Computed values

Q: What does hybrid DFT (HSE06) give for a (100)-oriented Ru2BaGe2 surface (space group Fddd) (9.5 Å film)?
A: The computed E_gap is 0.00 eV.

Task: estimate the DFT (r2SCAN) result for a (100)-oriented NiRu4V3 surface (space group I4/mmm) (8.4 Å film).
Answer: computed E_gap 0.00 eV

Q: What does OFR2 give for NiPd5InSn (space group Amm2)?
A: The computed E_gap is 0.00 eV.

Task: estimate the hybrid DFT (HSE06) result for CdMg3S4 (space group P-43m).
Answer: computed E_gap 3.77 eV

As measured, InAu (phase not stated) has a band gap of 0 eV (a metal, no gap).
Q: What does hybrid DFT (HSE06) give for InAu (space group P6_3/mmc)?
A: The computed E_gap is 0.00 eV.

Q: What does HSE12 give for a (100)-oriented Al2CuAsSe2 surface (space group I-4m2) (7.9 Å film)?
A: The computed E_gap is 1.09 eV.

Q: What does DFT-PBEsol give for GaAuTe2 (space group I-42d)?
A: The computed E_gap is 0.00 eV.

Q: What does PBE0 give for Sr2Ca2Bi2S (space group Fmmm)?
A: The computed E_gap is 1.77 eV.

Task: estimate the hybrid DFT (HSE06) result for PdIrNb2 (space group P4/mmm).
Answer: computed E_gap 0.00 eV

Q: What does hybrid DFT (HSE06) give for a (001)-oriented Sn2Au2Sr3 surface (space group C2/m) (15.1 Å film)?
A: The computed E_gap is 0.00 eV.

Q: What does r²SCAN+rVV10 give for SnNiMn (space group F-43m)?
A: The computed E_gap is 0.00 eV.

Q: What does r²SCAN+rVV10 give for a (010)-oriented AgCoLa2 surface (space group P2_1/m) (4.5 Å film)?
A: The computed E_gap is 0.00 eV.